With PBE0-D3(BJ)//ωB97X-D3(BJ), we obtain for gas-phase abstraction from InF3 by SiCl3 to form InF2 and SiCl3F a reaction enthalpy ΔH_r (298 K) of -212.1 kJ mol⁻¹.
With r2SCAN+rVV10, we obtain for HF adsorbed on β-Si3N4(10-10) with 4.5 NH2 and 4.5 NH per nm² (coverage 0.76 per nm², intact) (remark: not checked against measurements) an energy of adsorption, negative when adsorption is favorable of -0.87 eV.
With transition-state theory on rev-vdW-DF2//r2SCAN+rVV10 (no better than guessing on published processes), we obtain for the initial uptake of MoOCl4 after the inhibitor trimethoxy(propyl)silane (100 Pa; a full layer wherever it stays) on bare TiN(100) against amorphous SiO2 terminated by 4.1 OH per nm² (precursor at 10 Pa) (remark: this method missed its lab check on sticking probabilities; first steps on ideal surfaces, not a film's selectivity; one patch of a glass that a learned potential made; the slab has a lower form; this approach missed its lab check on selectivity; uptake on TiN(100) may be too high) a log₁₀ of the uptake-rate ratio of TiN(100) to SiO2 at 250 °C of 2.3, a log₁₀ of the uptake-rate ratio of TiN(100) to SiO2 at 400 °C of 2.9 and a log₁₀ of the uptake-rate ratio of TiN(100) to SiO2 at 550 °C of 3.2.
Calculations on an In atom (bonded to 6 O at 2.10 to 2.21 Å) in a-InGaZnO (In:Ga:Zn = 1:2:1) (defect-free, quenched sample 2) with DFT (r2SCAN) (remark: such values missed their lab check, which had only other elements; a learned potential made the glass; the sign means little, as η is near 1) yield a C_Q (e²qQ/h) of ¹¹⁵In of -82 MHz and a η_Q of 1.